1. Li₂Au₃Sn(010) (C2/m), 8.4 Å thick film: PBE E_vac − EF 3.99 eV
2. CoTi, film, in (110) orientation,, ~8 Å thick: r²SCAN E_vac − EF 4.20 eV
3. NaBi3 (P63/mmc), (0001) surface, 5.6 Å film: PBEsol E_vac − EF 3.63 eV
4. SrAg2Sn2 (I4/mmm), (100) surface, 6.9 Å film: vdW-DF2 E_vac − EF 3.76 eV
5. WC-type NbN(112̄0) (P6̄m2), 8.8 Å thick film: r2SCAN+rVV10 E_vac − EF 4.23 eV; vs lab value: NbN (phase not stated): work function 3.92 eV
6. Ga₆Se₅S, point defect Cl_Se (site 5 of 5) in a sheet, site fraction 1/15: r²SCAN (remark: doubtful) E_vac − EF 3.73 eV
7. TiGa₃(111) (Pm3̄m), 6.8 Å thick film: WC E_vac − EF 4.50 eV
8. Ta (Im-3m), (110) surface, 9.4 Å film: LDA E_vac − EF 4.97 eV; vs lab value: work function 4.8 eV (single crystal, (110) face, linear temperature fit extrapolated to 0 K, thermionic emission)
9. Ni₂GaSb(100) (Pmn2₁), 5.4 Å thick film: LDA E_vac − EF 4.82 eV
10. CuO(101) (P4₂/mmc), 7.5 Å thick film: PBEsol E_vac − EF 5.46 eV; vs lab value: CuO (C2/c): work function 5.34 eV (photoemission)
11. In(001) (Im3̄m), 9.3 Å thick film: LDA+SOC E_vac − EF 4.14 eV; vs lab value: In (I4/mmm): work function 4.1 eV (approximate)
12. GdN(110) (Fm3̄m), 5.2 Å thick film: PBEsol E_vac − EF 2.57 eV
13. rhombohedral Sb (R-3m), (0001) surface, 18.4 Å film: PBEsol E_vac − EF 4.31 eV; vs lab value: Sb (R-3m): work function 4.55 eV (polycrystal, preferred literature value)
14. Mg4InSb (R-3m), (11-20) surface, 7.1 Å film: PBEsol E_vac − EF 3.88 eV
15. ZrCrRu₂(110) (P4/mmm), 6.7 Å thick film: PBE E_vac − EF 4.26 eV
16. Sr₂N(112̄0) (R3̄m), 5.7 Å thick film: r2SCAN+D3(BJ) E_vac − EF 2.25 eV